DFT results

1. LiMn₃Fe₂O₈ [R3m], under an applied pressure of 3 GPa: DFT (r2SCAN) total magnetic moment per atom 1.01 μ_B/atom
2. AlBN2 [P-6m2]: rVV10 a-axis length 2.879 Å, D_calc 2.165 g/cm3, average nearest-neighbor distance ⟨dNN⟩ 1.662 Å
3. HfTiSi₂O₈ [I4̄m2]: DFT (PBE) D_calc 5.350 g/cm3, average nearest-neighbor distance ⟨dNN⟩ 1.718 Å, a-axis length 6.529 Å, unit-cell edge length c 5.978 Å, avg. NN distance at the Ti site (8 neighbors) 2.140 Å
4. TaNb₃As₂Sb₂ [Cm]: PET-OMAD-S (machine-learned potential) heat of formation -0.44 eV/atom
5. Ba₂TiMnSb₄ [I4̄m2], [110]–[001] shear strain: +0.75%: DFT (PBE) (remark: doubtful) D(E) averaged from about 0.2 eV below to about 0.2 eV above EF 0.523 states/eV per atom, spin polarization P close to the Fermi level -79.73 %, max. atomic spin moment ms 3.619 μB, energy relative to the unstrained structure 0.133 meV atom⁻¹, τ_shear 0.186 GPa
6. PtCu₄ [Immm]: MACE-MPA-0 (machine-learned potential) polycrystalline shear modulus in the Voigt-Reuss-Hill approximation 55.26 GPa, polycrystalline Young's modulus (Hill) 148.3 GPa
7. MgS₃ [Pmm2]: DFT (PBEsol) (remark: doubtful) D(E) averaged from about 0.2 eV below to about 0.2 eV above EF 0.132 states/eV per atom
8. α-MnSO₄: HSE03 total magnetic moment per atom 0.83 μ_B/atom
9. NbO [Pm3̄m]: PET-OMat-S (machine-learned potential) polycrystalline shear modulus in the Voigt-Reuss-Hill approximation 125.3 GPa, polycrystalline Young's modulus (Hill) 320.4 GPa, elastic tensor component C11 478.2 GPa, elastic tensor component C12 122.9 GPa, elastic tensor component C44 98.89 GPa, Poisson's ratio (Voigt–Reuss–Hill average) 0.279
10. NaGaO₂ [P3m1]: MACE-MPA-0 (machine-learned potential) heat of formation -1.73 eV/atom
11. AlInO₃ [R3c], -4.5% uniaxial deformation along [112̄0]: LAK computed energy band gap 3.66 eV
12. La₂ScAlO₆ [P4/mmm], under an applied pressure of 5 GPa: DFT (PBEsol) lowest zone-centre optic mode frequency (negative when imaginary) -136.5 cm⁻¹